| Crystal | Symmetry | Case | Method | Result |
|---|---|---|---|---|
| Cs2InBiBr6 | Fm-3m | +2% biaxial strain in the (001) plane | DFT-r2SCAN | hole mass (harmonic mean over directions) 0.106 m_e; energy relative to the unstrained cell 3.783 meV/atom; mean in-plane stress, positive in tension 0.744 GPa |
| Lu2Hf2O7 | No. 12 | - | LAK | hole mass (harmonic mean over directions) 1.730 m_e |
| ZnCu2SiTe3S | No. 7 | - | DFT-PBEsol | hole mass (harmonic mean over directions) 0.251 m_e; median energy of the optical transitions 3.639 eV |
| Be2Mg5S4Se3 | No. 160 | - | MS1 | hole mass (harmonic mean over directions) 0.724 m_e |